DFT results

vdW-DF-cx predicts that V2TiC2N (C2, no. 5) (remark: doubtful: it includes the strain energy of another functional's geometry) has an energy of mixing from Ti3C2N and V3C2N in the Immm structure of 11.36 meV/atom.